Computed values

PdHBr4 [C2/c, No. 15]
functional: r2SCAN+rVV10
ρλ along the worst axis: 127 ×10⁻¹⁶ Ω m²
spin polarization of the current: 100 %

Ca6ZnIn5 [Cmmm, No. 65]
functional: r2SCAN
ρλ along the worst axis: 23.5 ×10⁻¹⁶ Ω m²

ScGaAl [Pnma, No. 62]
functional: r2SCAN
ρλ along the worst axis: 21.8 ×10⁻¹⁶ Ω m²

BaAl3 [P63/mmc]
functional: r2SCAN
ρλ along the worst axis: 30.8 ×10⁻¹⁶ Ω m²